subsurface interstitial H in stepped Ru(10-15), H: 1.0 at./nm², strongest-binding site 2.15–4.3 Å deep | rev-vdW-DF2 | vibrational frequency of H in the fixed host (lowest of three modes): 825 cm⁻¹ | vibrational frequency of H in the fixed host (middle of three modes): 915 cm⁻¹ | vibrational frequency of H in the fixed host (highest of three modes): 933 cm⁻¹
isolated neutral Tl–Bi atom pair, lowest-energy electronic solution found, head-on encounter, energy as ECM | scalar-relativistic Hartree-Fock (remark: not checked against measurements; lacks spin-orbit coupling, which matters here) | distance of closest approach (at 1 eV): 2.459 Å | distance of closest approach (at 3 eV): 2.230 Å | distance of closest approach (at 10 eV): 1.933 Å | distance of closest approach (at 30 eV): 1.644 Å | distance of closest approach (at 100 eV): 1.348 Å
m-hafnia, Si–Cu complex (Si_{Hf}–Cu_{i}), charge +1, C1 symmetry, local vibrational mode: the only one, mainly a stretch of O-Si | PBEsol at r2SCAN's lattice (remark: its lab check passed, but had no case like this; the structure may be metastable in r2SCAN; may lie within the host's longitudinal optical band) | harmonic wavenumber: 817 cm-1
B3 aluminum phosphide, Zr-on-Al substitution (ZrAl), q = +1, n_def = 1 × 10²⁰ cm⁻³, no scattering by free carriers | PBEsol (partly with r2SCAN force constants) + T-matrix and Boltzmann transport (remark: the same calculation in r2SCAN missed its lab check on dopants that give free carriers; from a small supercell, whose images affect the defect strongly) | lattice thermal conductivity at 300 K (with only the defect's mass change): 45.2 W/(m K)
the gas-phase dissociative ionization e⁻ + MnCl(CO)5 → Mn(CO)5⁺ + Cl + 2 e⁻ | ωB97M-V//ωB97X-D3(BJ) (remark: not checked against measurements) | thermochemical threshold energy at 0 K: 10.47 eV
GeCl3⁻ + Br dissociation channel of isolated GeCl3Br⁻ | ωB97M-V//ωB97X-D3(BJ) (remark: not checked against measurements) | dissociation energy at 0 K: 1.29 eV
gas-phase protolytic ligand exchange between TaCl5 and CH3CH(CH3)OH forming Ta(CH3CH(CH3)O)Cl4 and HCl | ωB97M-V//ωB97X-D3(BJ) (remark: this method missed its lab check on transition metals' reaction enthalpies) | reaction enthalpy at 298 K: -45.9 kJ/mol | Gibbs energy of reaction at 100 °C and 1 bar: -39.5 kJ/mol | Gibbs energy of reaction at 200 °C and 1 bar: -37.0 kJ/mol | Gibbs energy of reaction at 300 °C and 1 bar: -34.4 kJ/mol | Gibbs energy of reaction at 400 °C and 1 bar: -31.7 kJ/mol
aqueous Ta-O scission with F⁻ as the etching species (TaO(OH)2-OTaO(OH)2 cluster for Ta2O5), 3 extra explicit H2O, [etchant] = 1 M, incoming ligand coordinates to the metal first | LC-ωPBE-D3(BJ)/SMD//B3LYP-D4 (remark: this method missed its lab check; includes the metal's uptake of water; the metal may hold too few waters; forms with a further bridge, which can be much lower, were left out) | Gibbs energy of the reactant complex relative to the separated reactants (25 °C): -53.2 kJ/mol | Gibbs energy of the first transition state relative to the separated reactants (Ta-F forms, 25 °C): -34.6 kJ/mol | Gibbs energy of the intermediate relative to the separated reactants (with the bond whole and a new group other than water on the metal, 25 °C): -88.6 kJ/mol | Gibbs energy of the second transition state relative to the separated reactants (Ta-O breaks, 25 °C): -31.1 kJ/mol | Gibbs energy of the product complex relative to the separated reactants (25 °C): -66.6 kJ/mol
w-Zn0.67Mg0.33O containing uncompensated V_O at 2.08% of the O sites, σ = 0, Zn32Mg16O47 SQS (one configuration), lowest path found for P reversal of 48 f.u., no constraint on the path | HSE06 on r2SCAN+rVV10 geometries (remark: not checked against measurements; its saddle is one of uniform reversal) | switching barrier: 70.3 meV per formula unit
hydroxylated α-Al2O3(0001), with 15.3 bridging OH per nm², gain peak (mostly the O-H stretch of hydrogen-bonded OH bonded to two Al; the 2nd highest in wavenumber of 3 such) in the infrared difference spectrum (after less before, reacting groups only, field normal to the surface, 20 cm-1 line width) of the step O-H* + MoF6 → O-MoF5* + HF, 1.4 nm² cell | r2SCAN+rVV10 (remark: such values missed their lab check in r2SCAN+rVV10; the product may have lower forms) | harmonic wavenumber: 3768 cm-1
O-terminated TiN(111) (1 ML of O on the sites of the next N layer, with H on one third of the O atoms), N atom (bonded to O, and to 3 Ti of the surface) of intact adsorbed NO, 1.08 nm⁻² coverage | r2SCAN on r2SCAN+rVV10 geometries (remark: an idealized termination; a bond of the surface opens) | Bader charge of N (ground state): -0.86 e | Bader charge of N (with the core hole, counting its charge): -0.82 e | adsorbate's gain of Bader electrons with the core hole (which overstates the charge transfer): 0.78
In on Sn's site in free-standing monolayer SnS (puckered) | hybrid DFT (HSE06) (remark: such sites, shapes and spins missed their lab check) | net spin moment (charge -1): 0.0 μB | distance from the In atom to its nearest neighbour, S (charge -1): 2.83 Å | Bader charge of the In atom (charge -1): 0.63 e